DD-r²SCAN run on monoclinic hafnia, lanthanum on the hafnium site neighboring tantalum on the hafnium site, charge-state-specific ground-state geometry (remark: the supercell may bias an open shell's anisotropy; not checked against measurements) finished: strain derivative of the defect formation energy, dE_f/dε, for biaxial tension in the (001) plane, q = +1, EF at the VBM = -153 meV/%, dE_f/dε (uniaxial stress ∥ [100], tensile ε > 0, q = +1, EF = E_VBM) = 10 meV/%
HSE run on θ-aluminum oxide [C2/m, #12], magnesium on the aluminum site neighboring nitrogen on the oxygen site, charge-state-specific ground-state geometry (remark: the supercell may bias an open shell's anisotropy; not checked against measurements) finished: strain derivative of the defect formation energy, dE_f/dε, for biaxial tension in the (001) plane, q = +1, EF at the VBM = -131 meV/%, dE_f/dε (uniaxial stress ∥ [100], tensile ε > 0, q = +1, EF = E_VBM) = 32 meV/%